Computed values

With r²SCAN shifted to the HSE06 gap, we obtain for Gd2Pd2O5 in P42/m an index of refraction at 589 nm for light polarized perpendicular to the c-axis of 2.49 and a real part of the refractive index for E ∥ c at 589 nm of 2.74. Calculations on SrVRuAs2 in I-4m2, tetragonal with r²SCAN yield an average net Bader charge per Sr atom of 1.44 e, an average net Bader charge per V atom of 1.11 e, an average net Bader charge per Ru atom of -0.42 e and an average net Bader charge per As atom of -1.07 e. Calculations on Y3RhPt2Al2Sn in Amm2, orthorhombic with r²SCAN yield a C_abs/V of a small sphere in water (400–700 nm) of 15 μm²/μm³ and a C_abs/V of a small sphere in water (700–1350 nm) of 7.1 μm²/μm³. Calculations on Rb3Ce2ThS6 in C2/m, monoclinic with r²SCAN+rVV10 yield a plasma energy ħω_p of 0.85 eV, a Fermi velocity v_F (rms) of 1.11 ×10⁵ m/s, a bulk resistivity × electron mean free path of 85.5 ×10⁻¹⁶ Ω m², a lowest Drude plasma frequency of 0.46 eV, a largest principal plasma frequency of 1.00 eV and a ρλ product along the best axis of 62.6 ×10⁻¹⁶ Ω m². With r²SCAN, we obtain for Hf3Fe2In in P4/mmm, tetragonal a number of electrons in occupied 5p states per In atom of 2.4 and a band center ε_5p − E_F of occupied In states of -3.11 eV. With r²SCAN, we obtain for Rh8Ir in I4/mmm, tetragonal a CIELAB lightness of 93, a redness (a*) of -1, a b* value of 4 and a C* (CIELAB color) of 4. With r²SCAN, we obtain for Ba3Np2O7 in I4/mmm, tetragonal a magnitude of m_s(Np) with SOC of 2.43 Bohr magnetons. Calculations on K3Y2ScS6 in C2/m, monoclinic with r²SCAN yield an electronic band gap at the r2SCAN level without SOC of 2.48 eV.